DFT results

IrPTe [P2₁/c, monoclinic] / mBEEF / hole effective mass m_h* harmonically averaged over directions: 0.340 m₀
ordered Hg₀.₅Zn₀.₅S [R3m, rhombohedral] / AM05 / hole effective mass m_h* harmonically averaged over directions: 0.204 m₀
LaTlSe₂ [R3̄m, rhombohedral] / PBEsol / hole effective mass m_h* harmonically averaged over directions: 0.314 m₀ / Voigt–Reuss–Hill shear modulus: 20.98 GPa / Young's modulus (Voigt–Reuss–Hill average): 53.67 GPa / stiffness matrix element C11: 70.43 GPa / stiffness matrix element C12: 23.26 GPa
V2MoO8 [Cmm2], +1.5% uniaxial strain along [100], other dimensions held / GLLB-SC / hole effective mass m_h* harmonically averaged over directions: 2.165 m₀
BaSBr [C2/m] / HSE06 (remark: doubtful: two programs disagree under PBEsol) / hole effective mass m_h* harmonically averaged over directions: 2.342 m₀
MgB₄ [Pnma, orthorhombic], (100) in-plane biaxial strain of +2.4%, no out-of-plane cell relaxation / r2SCAN / hole effective mass m_h* harmonically averaged over directions: 0.287 m₀ / E_strain: 13.38 meV per atom / average in-plane normal stress (+ tensile, − compressive): 9.784 GPa
TlNbF₈ [Amm2, orthorhombic] / PBEsol (remark: doubtful) / hole effective mass m_h* harmonically averaged over directions: 0.919 m₀
Fr₄NaAg₃S₄ [C2/m, monoclinic], at a pressure of 2 GPa / PBEsol / hole effective mass m_h* harmonically averaged over directions: 0.986 m₀